DFT results

Task: estimate the SOGGA result for Ta2SnSe4 in Imm2.
Answer: DOS within ~0.2 eV of E_F 0.287 states/eV per atom

Q: What does r²SCAN+SOC give for Sc₂Ag₂Cu₂CdIn in P-4m2?
A: The DOS within ~0.2 eV of E_F is 0.486 states/eV per atom.